First-principles data

formula	symmetry	case	theory	mean atomic volume [Å³/atom]
Mg2CoSn	P63/mmc	+1% uniaxial strain along [11-20]	r2SCAN	18.1